First-principles data

r2SCAN+U predicts that MgZnNi<sub>4</sub>O<sub>8</sub> (magnesium zinc nickel oxide) [C2/m, No. 12] has a d<sub>NN</sub>(Ni–O) of 1.87 Å, a d<sub>NN</sub>(Mg–O) of 2.07 Å and a d<sub>NN</sub>(Zn–O) of 2.08 Å. r2SCAN+U+rVV10 predicts that Ga<sub>2</sub>VBr<sub>8</sub> (gallium vanadium bromide) [C2/m, No. 12] has an enthalpy of formation of -1.00 eV per atom. r2SCAN predicts that the Hf-Zr-Ru compound HfZr<sub>4</sub>Ru [C2/m, No. 12] has an average Bader charge of Hf of 0.53 e, an average Bader charge of Zr of 0.49 e and an average Bader charge of Ru of -2.48 e. r2SCAN predicts that PtGeS [Pca21] has a b-axis hole effective mass of 0.31 m0, an a-axis hole mass m<sub>h</sub>,a of 0.41 m0 and an effective mass of holes in the c direction of 0.74 m0. r2SCAN+U predicts that 2H-AgFeO2 [P63/mmc] has an elastic constant C<sub>11</sub> of 223 GPa, an elastic constant C<sub>12</sub> of 82.5 GPa, an elastic constant C<sub>13</sub> of 92.3 GPa, an elastic constant C<sub>33</sub> of 406 GPa and an elastic constant C<sub>44</sub> of 11.6 GPa. r2SCAN+rVV10 gives P<sub>4</sub>S<sub>3</sub>I<sub>2</sub> [I-42d, No. 122] a hull distance of 0.0 meV per atom, a cohesive energy per atom of 3.08 eV per atom, a crystal density of 3.06 g/cm³ and a spin-orbit-corrected formation energy per atom of -0.149 eV per atom. r2SCAN gives the La-Rh-Pd-Sn compound LaRhPdSn [P-6m2, No. 187] a plasma frequency of 4.50 eV, a r.m.s. Fermi speed of 5.85 ×10⁵ m/s, a figure of merit ρ<sub>0λ</sub> of 15.3 ×10⁻¹⁶ Ω m², a ħω_p,min of 3.02 eV, a ħω_p (max) of 5.08 eV and a figure of merit ρλ along the optimal transport axis of 12.3 ×10⁻¹⁶ Ω m². r2SCAN+rVV10 predicts that K<sub>2</sub>Tl<sub>2</sub>Te<sub>2</sub>Se [C2/m, No. 12] has an ε<sub>2</sub> at 3 eV excluding the intraband (Drude) term of 5.0 and an ε<sub>2</sub> at 5 eV excluding the intraband (Drude) term of 7.6.